Computed values

We ran DFT (r2SCAN) on K2PtC2 (P-3m1) and found that its magnetization M is 0.00 μB/atom.

We ran r²SCAN+rVV10 on CsTlI3 (Cmcm) and found that its magnetization M is 0.00 μB/atom.

We ran DFT (r2SCAN) on LiCuAs (P4/nmm) and found that its magnetization M is 0.00 μB/atom.

We ran r²SCAN+rVV10 on thallium monotelluride (Fm-3m) and found that its magnetization M is 0.00 μB/atom.

When Lu2CI2 (P-3m1) is calculated with r²SCAN+D4, the magnetization M is 0.00 μB/atom.

We ran r²SCAN+rVV10 on Ti2NbIn (P4/mmm) (remark: the magnetic order is undecided) and found that its magnetization M is 0.00 μB/atom.

We ran r²SCAN+rVV10 on CsPdTe2 (C2/m) and found that its magnetization M is 0.00 μB/atom.

When GaSeCl7 (R3m) is calculated with r²SCAN+D4, the magnetization M is 0.00 μB/atom.

When magnesium monohydride (P-3m1) is calculated with DFT (r2SCAN), the magnetization M is 0.00 μB/atom.

When InTaS2 (P6_3/mmc) is calculated with r²SCAN+rVV10, the magnetization M is 0.00 μB/atom.

When TlAuTe (P213) is calculated with DFT (r2SCAN), the magnetization M is 0.00 μB/atom.

When sodium indate (Fd-3m) is calculated with DFT (r2SCAN), the magnetization M is 0.00 μB/atom.

When Cs2BaTe2 (P-3m1) is calculated with r²SCAN+rVV10, the magnetization M is 0.00 μB/atom.

We ran DFT (PBEsol) on ZrNiPt2 (P4/mmm) and found that its magnetization M is 0.00 μB/atom.

We ran optB86b-vdW on Li2BiTa3S6 (C2/m) and found that its magnetization M is 0.00 μB/atom.

When Pb2TaS2 (R-3m) is calculated with vdW-DF-cx, the magnetization M is 0.00 μB/atom.

When AuPH2 (P4_222) is calculated with r²SCAN+rVV10, the magnetization M is 0.00 μB/atom.

We ran r²SCAN+rVV10 on Sr13Sn5Te18 (Cm) and found that its magnetization M is 0.00 μB/atom.

We ran r²SCAN+rVV10 on RbCdSb (P6_3/mmc) and found that its magnetization M is 0.00 μB/atom.

We ran DFT (PBEsol) on K2SrCu (R-3m) and found that its magnetization M is 0.00 μB/atom.

When Ra3BaN4H4 (I4mm) is calculated with DFT (r2SCAN), the magnetization M is 0.00 μB/atom.

We ran r²SCAN+rVV10 on caesium calcium iodide (P6_3/mmc) and found that its magnetization M is 0.00 μB/atom.

We ran DFT (PBEsol) on Na2LiBiO4 (P2/m) and found that its magnetization M is 0.00 μB/atom.

We ran DFT (r2SCAN) on PaZr (Pnma) and found that its magnetization M is 0.00 μB/atom.